Calculated properties

Ni3PtCu3 [P63/m] / r²SCAN / field gradient Vzz (Pt) -2.23 ×10²¹ V/m² / field gradient's asymmetry (Pt) 0.00
Ni4Rh7Ir [P-1, No. 2] / r²SCAN / field gradient Vzz (Ir) -3.96 ×10²¹ V/m² / field gradient's asymmetry (Ir) 0.48 / quadrupole coupling size (Ir) 78.2 MHz / highest NQR line (Ir) 40.6 MHz
L10 NiPt [P4/mmm, No. 123] / r²SCAN / field gradient Vzz (Pt) 5.67 ×10²¹ V/m² / field gradient's asymmetry (Pt) 0.00
HgAsS2 [C2, No. 5] / r2SCAN+rVV10 / field gradient Vzz (Hg) -54.1 ×10²¹ V/m² / field gradient's asymmetry (Hg) 0.17 / quadrupole coupling size (Hg) 506 MHz / highest NQR line (Hg) 254 MHz
SrAuAs2 [Cmcm, No. 63] / r²SCAN / field gradient Vzz (Au) -11.7 ×10²¹ V/m² / field gradient's asymmetry (Au) 0.95
NaAu3HfTe4 [P-43m, No. 215] / r2SCAN+rVV10 / field gradient Vzz (Au) -9.15 ×10²¹ V/m² / field gradient's asymmetry (Au) 0.00 / quadrupole coupling size (Au) 121 MHz / highest NQR line (Au) 60.5 MHz
IrPt2Ag [R-3m] / r²SCAN / field gradient Vzz (Ir) 2.79 ×10²¹ V/m² / field gradient's asymmetry (Ir) 0.00 / quadrupole coupling size (Ir) 55.0 MHz / highest NQR line (Ir) 27.5 MHz / field gradient Vzz (Pt) -4.04 ×10²¹ V/m² / field gradient's asymmetry (Pt) 0.00
BaCa2LaIr [P4/mmm, No. 123] / r²SCAN / field gradient Vzz (Ir) 26.4 ×10²¹ V/m² / field gradient's asymmetry (Ir) 0.00 / quadrupole coupling size (Ir) 522 MHz / highest NQR line (Ir) 261 MHz
PdAu2Bi4 [C2/m, No. 12] / r2SCAN+rVV10 / field gradient Vzz (Au) 4.85 ×10²¹ V/m² / field gradient's asymmetry (Au) 1
Sc3Au2Zn4 [C2/m, No. 12] / r²SCAN / field gradient Vzz (Au) 35.1 ×10²¹ V/m² / field gradient's asymmetry (Au) 0.09 / quadrupole coupling size (Au) 464 MHz / highest NQR line (Au) 232 MHz
Mg2RhAu4 [I4/mmm, No. 139] / r²SCAN / field gradient Vzz (Rh) -1.43 ×10²¹ V/m²
Ca2Ir2GeSi [P4mm, No. 99] / r²SCAN / field gradient Vzz (Ir) 7.42 ×10²¹ V/m² / field gradient's asymmetry (Ir) 0.72 / quadrupole coupling size (Ir) 146 MHz / highest NQR line (Ir) 79.2 MHz
Sr2Ca6IrPd [Fm-3m, No. 225] / r²SCAN / field gradient Vzz (Sr) 0.00 ×10²¹ V/m² / field gradient Vzz (Ca) -4.24 ×10²¹ V/m² / field gradient's asymmetry (Ca) 0.00 / quadrupole coupling size (Ca) 4.18 MHz / highest NQR line (Ca) 0.896 MHz / field gradient Vzz (Ir) 0.00 ×10²¹ V/m²
Sc3PdPt2In3 [P-62m] / r²SCAN / field gradient Vzz (Pt) 38.5 ×10²¹ V/m² / field gradient's asymmetry (Pt) 0.00
Ta4Nb3Au [Pmmm, No. 47] / r²SCAN / field gradient Vzz (Au) 15.9 ×10²¹ V/m² / field gradient's asymmetry (Au) 0.39 / quadrupole coupling size (Au) 211 MHz / highest NQR line (Au) 108 MHz
YAuSi [P63/mmc, No. 194] / r²SCAN / field gradient Vzz (Au) 35.2 ×10²¹ V/m² / field gradient's asymmetry (Au) 0.00 / quadrupole coupling size (Au) 465 MHz / highest NQR line (Au) 233 MHz
PtSnSi [R-3m, No. 166] / r²SCAN / field gradient Vzz (Pt) -3.42 ×10²¹ V/m² / field gradient's asymmetry (Pt) 0.00
BaCaAu2 [P63/mmc, No. 194] / r²SCAN / field gradient Vzz (Au) 5.99 ×10²¹ V/m² / field gradient's asymmetry (Au) 0.00 / quadrupole coupling size (Au) 79.3 MHz / highest NQR line (Au) 39.6 MHz
Pd3PtB [Immm, No. 71] / r²SCAN / field gradient Vzz (Pt) 2.65 ×10²¹ V/m² / field gradient's asymmetry (Pt) 0.33 / field gradient's asymmetry (B) 0.15
RhPt2Cu5 [I4/mmm, No. 139] / r²SCAN / field gradient Vzz (Pt) -3.66 ×10²¹ V/m² / field gradient's asymmetry (Pt) 0.25
La4IrPtI2 [P2/m] / r2SCAN+rVV10 / field gradient Vzz (Ir) -15.3 ×10²¹ V/m² / field gradient's asymmetry (Ir) 0.85 / quadrupole coupling size (Ir) 303 MHz / highest NQR line (Ir) 169 MHz
NiPt2Au [P4/mmm, No. 123] / r²SCAN / field gradient Vzz (Au) 0.05 ×10²¹ V/m² / field gradient's asymmetry (Au) 0.00 / quadrupole coupling size (Au) 0.611 MHz / highest NQR line (Au) 0.305 MHz
FeNiPdPt [I-4m2, No. 119] / r²SCAN / field gradient Vzz (Pt) 3.99 ×10²¹ V/m² / field gradient's asymmetry (Pt) 0.00
Gd6IrI10 [P-1] / r2SCAN+rVV10 / field gradient Vzz (Ir) 42.1 ×10²¹ V/m² / field gradient's asymmetry (Ir) 0.39 / quadrupole coupling size (Ir) 830 MHz / highest NQR line (Ir) 425 MHz
Tl2Hg2PaI6 [C2/m, No. 12] / r2SCAN+rVV10 / field gradient Vzz (Hg) -3.43 ×10²¹ V/m² / field gradient's asymmetry (Hg) 0.84 / quadrupole coupling size (Hg) 32.1 MHz / highest NQR line (Hg) 17.9 MHz
Ti2IrPt [Cmmm, No. 65] / r²SCAN / field gradient Vzz (Ir) -11.6 ×10²¹ V/m² / field gradient's asymmetry (Ir) 0.18
HgCdSeS [R3m, No. 160] / r2SCAN+rVV10 / field gradient Vzz (Hg) -3.16 ×10²¹ V/m² / field gradient's asymmetry (Hg) 0.00 / quadrupole coupling size (Hg) 29.6 MHz / highest NQR line (Hg) 14.8 MHz
lithium hexafluoroiridate(IV) [P42/mnm, No. 136] / r²SCAN / field gradient Vzz (Ir) -42.5 ×10²¹ V/m² / field gradient's asymmetry (Ir) 0.14
RbCeAuS3 [Cmcm, No. 63] / r2SCAN+rVV10 / field gradient Vzz (Au) -16.8 ×10²¹ V/m² / field gradient's asymmetry (Au) 0.18 / quadrupole coupling size (Au) 223 MHz / highest NQR line (Au) 112 MHz
HoIr3B2 [P6/mmm, No. 191] / r²SCAN / field gradient Vzz (Ir) 16.7 ×10²¹ V/m² / field gradient's asymmetry (Ir) 0.48 / quadrupole coupling size (Ir) 329 MHz / highest NQR line (Ir) 171 MHz / field gradient Vzz (B) -0.32 ×10²¹ V/m²
Hf2MnIr [P4/mmm, No. 123] / r²SCAN / field gradient Vzz (Ir) -19.7 ×10²¹ V/m² / field gradient's asymmetry (Ir) 0.00 / quadrupole coupling size (Ir) 389 MHz / highest NQR line (Ir) 194 MHz
CaMgPt4 [F-43m, No. 216] / r²SCAN / field gradient Vzz (Pt) -24.2 ×10²¹ V/m² / field gradient's asymmetry (Pt) 0.00